First-principles data

With HISS + transition-state theory with r²SCAN prefactors, we obtain for H interstitial in an amorphous In-Ge mixed oxide (In:Ge = 5:1 by moles of metal) (remark: a learned potential made the glass; the activation energy is too high, to judge by measurements on In-Ga-Zn oxides) a sample-to-sample σ of the diffusion activation energy Ea(D), charge +1, temperature range 100–400 °C of 0.20 eV.
Calculations on oxygen vacancy (V_O) in amorphous indium zinc oxide with In:Zn = 1:3 with DD-PBE0 + transition-state theory with r²SCAN prefactors (remark: a learned potential made the glass; not checked against measurements) yield a sample-to-sample σ of the diffusion activation energy Ea(D), charge +2, temperature range 100–400 °C of 0.19 eV.
With HSE06 (relaxed in HSE06) + transition-state theory with r²SCAN prefactors, we obtain for interstitial H in amorphous In-Sn-Zn oxide (In:Sn:Zn = 4:1:1) (remark: a learned potential made the glass; the activation energy is too high, to judge by measurements on In-Ga-Zn oxides) a sample-to-sample σ of the diffusion activation energy Ea(D), charge +1, temperature range 100–400 °C of 0.10 eV.